Simulation summary

Mn$_2$O$_3$ in Ibca; r²SCAN+U; crystal density: 4.95 g/cc; ΔE vs. competing phases: 6 meV/atom; density of states at the Fermi level: 0.11 per eV per atom; vs experiment: Mn2O3 (phase not stated): density = 4810 kg/m³, or 4.81 g/cm³
Eu$_3$Pt$_3$SiP$_2$ in P$\bar{6}$m2; DFT (r2SCAN) (remark: the magnetic order is undecided); magnetic moment: 0.00 μ_B/atom
Zr2Al in I4/mmm; DFT (PBEsol); volume per atom: 20.1 Å³ per atom
Ag$_4$MgSnTe$_4$ in P4mm; HSEsol; volume per atom: 26.4 Å³ per atom